the reaction Ru(EtCp)(dmpd)* → Ru(EtCp)* + dmpd* on Ru(0001) precovered with 5.0 H per nm² (1.59 nm² cell, dmpd: 2,4-dimethylpentadienyl) was studied in harmonic transition-state theory on RPBE//rev-vdW-DF2 (remark: the search may have missed a lower arrangement of the layer; any barrier to entering the layer is left out; DFT didn't follow the whole path; may be too fast, as any rise to the separated fragments isn't counted), where its log10 γ (reaction probability per gas-phase collision with the surface, no blocking by the layer, 300 °C) equals -20.2.

H abstraction from CH₃OH* to give CH₃O* and H* on Mo(110) bearing 1.7 PhEt per nm² (1.75 nm² cell, PhEt: ethylbenzene) was studied in harmonic transition-state theory on r²SCAN+rVV10//rev-vdW-DF2 (remark: the same calculation in rev-vdW-DF2 missed its lab check on clean surfaces' barriers; the search may have missed a lower arrangement of the layer; any barrier to entering the layer is left out), where its log10 γ (reaction probability per gas-phase collision with the surface, no blocking by the layer, 300 °C) equals 0.0.

Within harmonic transition-state theory on RPBE//rev-vdW-DF2, the reaction Ir(EtCp)(cod)* → Ir(cod)* + (EtCp)* on Ir(111) precovered with 1.2 (EtCp) per nm² (1.61 nm² cell, cod: 1,5-cyclooctadiene) (remark: the barrier may be too high, as the path starts above the reactants' lowest state; any barrier to entering the layer is left out; the saddle is mainly another motion than the bond's breaking; may be too fast, as any rise to the separated fragments isn't counted) is found to have a log10 γ (reaction probability per gas-phase collision with the surface, no blocking by the layer, 300 °C) of -25.8.

the reaction O2* → 2 O* on Rh(111) precovered with 6.0 Cl per nm² (1.01 nm² cell) was studied in harmonic transition-state theory on optB88-vdW//rev-vdW-DF2 (remark: the same calculation in rev-vdW-DF2 missed its lab check on clean surfaces' barriers; any barrier to entering the layer is left out), where its log10 γ (reaction probability per gas-phase collision with the surface, no blocking by the layer, 300 °C) equals 0.0.